DFT results

Calculations on AuIn4 in C2/m (-1% biaxial strain in the (100) plane) with PET-OMAD-S (machine-learned potential) yield an energy difference ΔE with respect to the unstrained lattice of 0.590 meV/atom and a ⟨σ_∥⟩ (tension positive) of -0.396 GPa. With PBE+D3(BJ), we obtain for BiSb3SeTe5 in R3m (-1.5% uniaxial strain along [1-100]) an energy difference ΔE with respect to the unstrained lattice of 1.149 meV/atom and an applied uniaxial stress (σ > 0 for tension) of -0.786 GPa.